DFT results

At the DFT-PBEsol level, triclinic ordered Si0.125Ge0.875O2 (P1) shows a calculated band gap of 3.28 eV.
According to DFT-HSE06, cubic BaSrWAlO6 (F-43m) has a density of states within about 0.4 eV of the Fermi level of 0.385 states/eV per atom, a highest zone-centre vibration of the computed cell of 829.6 cm⁻¹ and an energy of mixing from Ba2WAlO6 and Sr2WAlO6 in the Fm-3m structure of 8.060 meV/atom.
According to DFT-r2SCAN, tetragonal Au3CuCl4 (I-42m) has a lowest optical phonon at the zone centre (negative if imaginary) of -77.34 cm⁻¹.
According to HISS, rhombohedral ordered In0.75Al0.25P0.75As0.25 (R3m) (on the lattice of In3AlP3Sb) has a calculated smallest direct gap of 1.657 eV.
According to DFT-PBEsol, tetragonal Ir2AgAuSn8 (I4/mmm) (+6.75% shear strain between [001] and [100]) (remark: without LO-TO splitting) has a highest zone-center phonon of 169 cm-1.
According to MACE-MPA-0 (machine-learned potential), tetragonal LaHf2NbO8 (I-4) has a formation energy of -3.39 eV/atom.
According to DFT-HSE06, monoclinic ordered Sr0.5Ca0.5Mg (C2/m) has a calculated band gap of 0.00 eV.
At the HSE12 level, Cs2KCuF6 (Fm-3m) (-2.4% biaxial strain in the (111) plane) shows a calculated band gap of 5.10 eV.